DFT results

LiScPb in F-43m
functional: r2SCAN
modulus of rigidity: 24 GPa
modulus of elasticity: 60 GPa

tetragonal MnGeN$_{2}$ (manganese germanium nitride) in I-42d, #122, (101)-oriented surface
functional: r2SCAN
surface energy σ: 2.2 J m-2

CsI in Fm-3m
functional: r2SCAN
computed E$_{g}$^dir: 4.48 eV
observed: CsI (Pm-3m): band gap = 6.4 eV (host lattice of activated phosphor)

chalcopyrite silver aluminum disulfide in I-42d, #122
functional: HSE06
net magnetization: 0.0 μB per atom